DFT results

Calculations on W substituting for Cu (site 2 of 2) in Cu2ZnGeTe4 (I-4) (1 in 8) with HSE (remark: doubtful: the moment doesn't fit the electron count, so bands are partly filled on this k-mesh) yield a calculated E$_{LUMO}$ − E$_{HOMO}$ of 0.000 eV, a total magnetic moment per cell of 1.752 Bohr magnetons and a largest single-site spin moment (m$_{max}$) of 1.374 Bohr magnetons.
With LDA, we obtain for P substituting for S in CdHg2ZnS4 (I-42m) (1 in 16) a calculated E$_{LUMO}$ − E$_{HOMO}$ of 0.000 eV.
Calculations on a Ge-on-S substitution (site 2 of 3) in zirconium trisulfide (ZrS$_3$) (P2$_1$/m, #11) (1/24 substitution) with GFN1-xTB (tight binding) (remark: doubtful: it relaxed to a cell whose proportions differ from the given one's by over 8%) yield a calculated E$_{LUMO}$ − E$_{HOMO}$ of 0.000 eV.
With r²SCAN, we obtain for F substituting for O (site 3 of 3) in La2CrO6 (C2/c) (1 in 24) a calculated E$_{LUMO}$ − E$_{HOMO}$ of 0.123 eV.